formula & symmetry & system & functional & remark & result \\
\hline
AuPd2NiSi4 & Pm & - & DFT-PBEsol & - & density of states within about 0.4 eV of the Fermi energy 0.346 states/eV per atom \\
GeSi3O8 & P2/m & -2% biaxial strain in the (010) plane & rigid-ion Morse (force field) & - & volume 8 A^3/atom \\
Pd3Ir3GeSi2 & P-6, hexagonal & - & RPBE & - & density of states within about 0.2 eV of the Fermi energy 0.657 states/eV per atom \\
W2S3Te & P-3m1 & P3m1 order with 5% unlike pairs & PBE+D3(BJ) & doubtful: the gap is so narrow that the bands may be inverted & harmonic average of the effective mass of holes over crystal directions 0.704 m0 \\
Sc2GaN3 & I4/mmm & - & PET-MAD-S 1.6 (machine-learned potential) & - & bulk modulus K 199 GPa \\
HfZr3O8 & Pmm2, orthorhombic & - & DFT-PBE & - & electron band mass 0.82 m0 \\
AlB3N2P2 & Cm, monoclinic & - & DFT-PBEsol & - & electron band mass 0.46 m0 \\
ZrTi5N4O6 & Cm, monoclinic & - & DFT-PBE & - & unit-cell edge length a 10.02 Å; b lattice parameter 3.887 Å; c 9.982 Å; volumetric mass density 4.122 g/cm³; average nearest-neighbor distance 1.977 Å; β (conventional cell) 90.65 ° \\
TaIrAl2 & I-4m2 & +2.4% uniaxial strain along [110] & MACE-MPA-0 (machine-learned potential) & - & volume 15 A^3/atom \\
In3NAsSb & P3m1, trigonal & under 1.5 GPa & revPBE+D3(BJ) & - & density of states within about 0.4 eV of the Fermi energy 0.142 states/eV per atom \\
Re2PtGa & Pmmm & - & DFT (r2SCAN) & - & density of states within about 0.4 eV of the Fermi energy 0.740 states/eV per atom \\
PdAl2 & Fm-3m, cubic & - & PET-MAD-S 1.6 (machine-learned potential) & - & polycrystalline longitudinal sound velocity 5.501 km/s; S-wave velocity of the polycrystalline material 2.410 km/s; θD from the mean sound velocity 313.5 K \\
AgSb2 & P21/c & - & DFT-PBEsol & - & volumetric mass density 6.772 g/cm³; average nearest-neighbor distance 2.722 Å; unit-cell edge length a 6.850 Å; b lattice parameter 5.913 Å; c 9.203 Å; β (conventional cell) 112.4 ° \\
HfSn3O8 & Pmmm, orthorhombic & under 3 GPa & DFT-PBE & doubtful & harmonic average of the effective mass of holes over crystal directions 1.779 m0 \\
CrTaS4 & P-6m2 & - & LDA (VWN) & - & density of states within about 0.2 eV of the Fermi energy 0.432 states/eV per atom \\
Ni2InSb & Pmn21, orthorhombic & uniaxially strained by +2% along [100] & DFT-PBE & - & volume 17 A^3/atom \\
PdNiGe2 & P21/m, monoclinic & under biaxial strain of +1% in the (001) plane & WC+SOC & - & calculated energy gap 0.0 eV \\
HfZrCN & P-6m2, hexagonal & under biaxial strain of -2% in the (0001) plane & MACE-MPA-0 (machine-learned potential) & - & volume 12 A^3/atom \\
Al3Ga2N3As2 & Cm, monoclinic & - & DFT (LDA) & - & volume 14 A^3/atom \\
barium iron niobate & P4/mmm, tetragonal & under biaxial strain of +3% in the (001) plane & revTPSS & not the ground state & total magnetic moment per atom 0.4 μ_B/atom \\
Mg2ZnCdO4 & P-4m2, tetragonal & - & RPBE & - & electron band mass 0.25 m0 \\
CdZnSSe & P3m1 & - & Stillinger-Weber (force field) & - & volume 23 A^3/atom \\
SnGe3Te4 & Cm, monoclinic & under biaxial strain of -1% in the (001) plane & DFT-PBEsol & doubtful: this method may have relaxed the cell to another structure than the given one & volume 27 A^3/atom \\
TiW5N6 & C2/m & - & DFT-PBE & - & volume 11 A^3/atom \\